optB88-vdW on rev-vdW-DF2 geometries gives an ordered monolayer of the phosphonic acid C12H24F3O3P (R-PO(OH)2 → RPO3H* + ½ H2, R = 12,12,12-trifluorododecyl) on clean gold (111) surface (3.43 × 10¹⁴ molecules/cm², 1 per cell) (remark: not checked against measurements; without the herringbone reconstruction) a per-molecule reaction energy ΔE_r (from the uncoated surface and gaseous reactant, ΔE_r < 0 favorable) of -1.90 eV.
PBEsol ΔSCF on r²SCAN+rVV10 geometries predicts that a C atom (in C4CoO4; bonded to O and Co; one of 2 alike) of reacted Co2(CO)8 (split into 2 × C4CoO4 (on Cu)) on bare Cu(111) (coverage 1.14 per nm²) (remark: not checked against measurements; other products may be lower) has a core-level C 1s binding-energy shift (relative to C bonded to O and Co in gaseous Co2(CO)8, a mean over 6 such atoms, after adding the adsorbate-free surface's work function) of -2.16 eV.
HSE06 on r²SCAN+rVV10 geometries predicts that Zn/O co-substituted B1-Al0.67Sc0.33N (Zn on 4.17% of cation sites, O on 4.17% of anion sites) (zero external stress, random alloy modelled by one Al30Sc16Zn2N46O2 SQS) (remark: not checked against measurements) has a VBM position with the wurtzite VBM as zero, anion-aligned of 0.88 eV and a conduction band minimum relative to that of the wurtzite phase, anion-aligned of -0.75 eV.
r2SCAN gives an O atom (bonded to 4 In; 3.87 Å from the defect) at an O vacancy (charge 0; the missing O was bonded to 2 In, 1 Ga and 1 Zn; nearest metals Zn at 1.4 Å, In at 1.8 Å, In at 2.3 Å, Ga at 2.7 Å and Ga at 3.8 Å) in amorphous indium gallium zinc oxide with an atomic ratio of In:Ga:Zn = 2:3:1 (remark: not checked against measurements; a learned potential made the glass; with the core hole its sign may differ) an initial-state oxygen 1s core-electron binding energy minus its mean value in the film without defects of -0.05 eV and an O 1s BE shift (initial state only, same atom, defective minus pristine) of -0.27 eV.
RPBE gives Ir (fcc) sigma-9 (221)[1-10] symmetric tilt boundary containing Co (Γ = 1/0.89 atoms/nm²) (remark: only its sign in r2SCAN was checked against measurements) an effect of solute on work of separation, per solute atom, Rice-Wang (positive = cohesion-enhancing, negative = embrittling), ground-state solute site on either fracture surface of -0.19 eV.
DD-RSH-CAM gives a rhenium atom occupying an aluminum lattice site (ReAl) in ordered In0.25Al0.75P in P-43m (ordered alloy) a highest thermodynamically stable charge state of 2 e and a lower end of the stable charge-state range of -1 e.
rev-vdW-DF2 predicts that bond scission in adsorbed cyclo[CH2CH2CHCHCH] yielding CpH(ads) and H(ads) on Ti5Si3(0001) with a terminating layer of Si and Ti (remark: this method missed its lab check; the program warned about an electronic state) has a reaction barrier measured from the adsorbed reactant of 0.80 eV.
HISS gives a Ga vacancy near the interface of Si3N4 on the polar faces of Al0.25Ga0.75N (5.8 Å into the Al0.25Ga0.75N from interface 1, the metal face, (0001), of Al0.25Ga0.75N against Si3N4, at a site bonded to 4 N, Fermi level at the VBM of Al0.25Ga0.75N, against α-Ga) (remark: one site in one model; a hybrid's energy for a metal is a doubtful reference; not checked against measurements) an E_form(q = 0) of 7.90 eV, an E_form(q = -1) of 9.85 eV, an E_form(q = -2) of 12.39 eV and an E_form(q = -3) of 15.32 eV.
PBE0-D3(BJ)//ωB97X-D3(BJ) gives the gas-phase ligand exchange Ta(CH3)3Cl2 + SiH3N(CH3)2 → Ta(N(CH3)2)(CH3)2Cl2 + SiH3CH3 (remark: not checked against measurements) an enthalpy change of the reaction at 298 K of -81.1 kJ mol⁻¹.
HSE06 ΔSCF on r²SCAN+rVV10 geometries gives an F atom (bonded to C; F-C 1.37 Å) of intact adsorbed hexafluorobutadiene on bare monoclinic HfO2(-111) (coverage 0.76 per nm²) (remark: its lab check passed, but had no case like this; at best metastable, as a reacted form is lower) an E_B(F 1s) (adsorbate-free surface E_vac = 0, calibrated to one experimental line) of 691.39 eV.
r²SCAN+rVV10 predicts that the ligand transfer F* + Al(CH3)3 → CH3* + AlF(CH3)2, which hands CH3 to a top In atom (originally bonded to 3 O and 3 F; already with 1 CH3 in place of as many F) on fluorinated (111) facet of bixbyite In2O3 carrying 3.4 F per square nanometre (1.78 nm² surface cell) (remark: not checked against measurements; other bonds change too) has a reaction energy ΔE = E(separated products) − E(separated reactants) of -0.14 eV, a final-state energy before desorption, relative to the separated reactants of -2.70 eV and an E_des of the gaseous product of 2.57 eV.
ωB97M-V/SMD//B3LYP-D4 gives the intermediate in the aqueous cleavage of the Si-O bond of SiH(SiH3)2-OH (a cluster model of silicon) by F⁻ (3 further explicit waters, etchant at 1 mol/L, associative path; at this point: adduct) a Si–O(leaving group) Wiberg bond index of 0.53 and a Wiberg bond index of the newly formed Si–F bond of 0.31.
HSE06 at r²SCAN's lattice predicts that C on O's site next to Ga on Al's site in α-Al2O3 in R-3c (charge 0, C1 symmetry, local vibrational mode: the only one) (remark: its lab check passed, but had no case like this; may lie within the host's longitudinal optical band) has a harmonic vibrational frequency of 907 cm^-1.
rev-vdW-DF2 predicts that an α-In2Se3-like In2S3 homobilayer in AcBbA BcCaB registry (bottom layer tetrahedral side up, top layer tetrahedral side down) (+4% in-plane biaxial strain, sites labeled bottom to top, uppercase for anions and lowercase for cations) (remark: not checked against measurements) has a calculated bandgap of 0.64 eV.
rev-vdW-DF2 predicts that trimethylchlorosilane (TMCS) adsorbed on clean Re(0001) (coverage 0.95 per nm², reacted: split into SiC3H9 (on Re) and Cl (on Re), 1 Si-Cl bond opened) (remark: the same calculation in r2SCAN+rVV10 missed its lab check; other products may be lower) has a reactive adsorption energy relative to the gas-phase molecule (negative = exothermic) of -1.78 eV.
LAK on r²SCAN geometries gives a Ga atom (bonded to 5 O; 3.94 Å from the defect) at an O vacancy holding one H (charge +1; as H on metal; the missing O was bonded to 3 Ga; nearest metals Ga at 1.9 Å, Ga at 2.0 Å, Ga at 2.4 Å, Ga at 2.8 Å and Ga at 3.6 Å) in amorphous Ga2O3 (remark: such values missed their lab check; a learned potential made the glass) a NQCC C_Q for Ga-71 of 13.3 MHz.
r²SCAN on HSE06 geometries gives Ga on Hf's site next to a vacancy of O in HfZrO4 in Pc (polar orthorhombic phase, Hf and Zr in alternate (001) planes, charge -2, spin 1/2, on the O site with 2 Hf and 1 Zr at a mean 2.11 Å, about C1 symmetry, nucleus: Zr with 7 O at 2.05 to 2.30 Å, with the most spin) a Voronoi atomic spin population ρ of 0.252 electrons.
HSE06 on r²SCAN+rVV10 geometries predicts that the AbC BcA stacking configuration of the parallel CdCl2-on-HfSe2 bilayer (sites labeled bottom to top, uppercase for anions and lowercase for cations, strained to the same lattice parameter) (remark: not checked against measurements) has a calculated bandgap of 1.36 eV.
r²SCAN+rVV10 gives a single Rh adatom at an A step (with a square microfacet) of Hf(0001) (remark: the slab's magnetism may be an artefact) a total-energy difference, adatom at the base of the step minus adatom on the terrace of -0.902 eV.
r²SCAN on HSE06 geometries gives the vacancy-lanthanum pair (VO–LaZr) in zirconium silicate in I4_1/amd (charge -2, spin 1/2, about Cs symmetry, nucleus: Zr with 7 O at 2.13 to 2.32 Å, with the most spin) (remark: not checked against measurements) a C_Q(⁹¹Zr) of 21.6 MHz.
RPBE//rev-vdW-DF2 gives Si2H6(ads) → 2 SiH3(ads) on Ru(10-15) with 8.9 preadsorbed O atoms per nm² (surface cell area 1.35 nm²) (remark: not checked against measurements; it may split as it lands; the layer rearranges into a higher form than its reference, and a lower one may exist; the search may have missed a lower arrangement of the layer) an energy change of the surface reaction, each species adsorbed on its own of -2.02 eV.
r²SCAN-D4/SMD//B3LYP-D4 gives the aqueous oxidation of the Ge-Ge bond of Ge(GeH3)2(OH)-GeH3 (a cluster model of germanium) by ClO⁻ (3 further explicit waters, etchant at 1 mol/L, one-step oxidation) (remark: this method missed its lab check; only the oxidant's O transfer was searched, and its Cl transfer may be much faster; ωB97M-V's barriers for Ge and SiGe are far above those from measured etch rates) a Gibbs energy of activation at 25 °C taken as the largest increase from the reactants or any preceding minimum of 60.6 kJ mol⁻¹ and a base-10 logarithm of the per-bond Eyring rate in s⁻¹ at 25 °C and an etchant concentration of 1 mol L⁻¹ of 2.2.
r²SCAN+rVV10 predicts that HfI4 adsorbate on Si(111) with a complete Si–H termination layer (adsorbed as the whole molecule, 0.87 per square nanometre) has a net charge of the adsorbed species by Bader partitioning of 0.02 e and a VL shift upon adsorption of -0.04 eV.
r²SCAN+rVV10 gives Si,Sn-codoped polar orthorhombic ZrO2 (Pca2₁) with 3.12% Si and 3.12% Sn on the cation sites (fully relaxed, one Zr30SiSnO64 SQS, uniform switching through the tetragonal P4_2/nmc structure) a volume per cation at the transition state of 33.95 Å³ and a calculated bandgap (at the transition state) of 4.24 eV.
rev-vdW-DF2 predicts that Si substitutional at the Sn site of freestanding single-layer SnO (remark: the same atoms are lower as another defect; a lower bound, as the guest's own compounds aren't counted; not checked against measurements) has an E_form of the neutral defect, Sn-rich, Si reference: diamond-structure bulk of -0.50 eV and an E_form of the neutral defect, O-rich, Si reference: diamond-structure bulk of -3.13 eV.
ωB97M-V//ωB97X-D3(BJ) predicts that the gas-phase dissociation MgCl(NEtMe)⁺ → MgCl + NEtMe⁺ (rearranged) (remark: not checked against measurements) has a reaction energy for dissociation at 0 K of 0.70 eV.
rev-vdW-DF2 gives SiHI2 adsorbed on (111)-oriented, Ni/Si-terminated NiSi after prior adsorption of 6.9 Cl atoms per nm² (surface cell area 1.16 nm²) (remark: this method missed its lab check on clean surfaces; an adsorbed state may be short-lived) an adsorption energy difference from the bare surface (positive if weaker) of 1.23 eV.
LAK on r²SCAN geometries gives a Zn atom (with a share of the trapped electrons; neighbours O at 1.94 and 2.10 Å; H at 1.89 Å; nearest metal Zn at 2.47 Å; 1.53 Å from the defect) at an O vacancy holding one H (charge -1; as H on metal; the missing O was bonded to 1 In and 3 Zn; nearest metals Zn at 1.5 Å, Zn at 1.9 Å, In at 2.2 Å, Zn at 2.7 Å and Zn at 2.9 Å) in amorphous In-Zn-O with In:Zn = 1:3 (remark: such values missed their lab check; a learned potential made the glass; it may ionize in a larger cell; metals trap two of the electrons, and in HSE06 such forms are almost never as stable as charge +1) a ⁶⁷Zn quadrupole coupling constant (C_Q) of -25.5 MHz and an asymmetry η_Q of the quadrupole coupling tensor of 0.60.
PBEsol predicts that the band of the bend of OH bonded to Si (mixed with the Si-O stretch of OH bonded to Si; motion of the slab's own bonds; the higher in wavenumber of 2 such; 4 modes per cell) at the reacting site before the step O-SiMe3* + AlCl3 → O-AlCl2* + SiMe3Cl (earlier: SiMe3(NMe2) binds at O-H and loses NMe2 as HNMe2) on α-cristobalite SiO2(101) surface with 4.9 single silanol groups per nm² (cell area 1.6 nm²) (remark: not checked against measurements) has an infrared intensity per cell for polarization perpendicular to the surface of 48 km/mol.
HSE06 gives the hydrogen-aluminum pair (H_i–Al_C) in diamond (carbon) (spin magnetic moments of 0 and 1 μB in charge states 0 and -1, respectively) (remark: the pair isn't bound at some charges) a (0/1−) charge transition level above the VBM of 4.41 eV and a (0/1−) charge transition level below the CBM of 0.88 eV.
HSE06 on r²SCAN+rVV10 geometries gives non-polar orthorhombic (Pbcn) ZrO2 with Se on 6.25% of the anion sites (stress-free, Zr32O60Se4 cell) (remark: not checked against measurements) a top of the occupied states relative to that of the polar Pca2_1 phase, anion-aligned of -0.25 eV and an E_CBM − E_CBM(polar Pca21 phase), aligned at the anions of 0.24 eV.
r2SCAN predicts that Mn substituting for Si at the coincidence interface of Si-terminated CoSi2(111) with N-terminated WC-type TaN(0001) (one solute atom per 0.86 nm², matched at 7:12 surface cells, rotated by 10.9°, TaN strained by -2.2% and -2.2%) (remark: not checked against measurements; an idealized interface, with no sites tried inside the TaN; a lower structure may exist; the clean interface may be only metastable) has a ΔE_seg for the lowest-energy segregation site, bulk CoSi2 substitutional reference (negative = attractive) of -0.85 eV.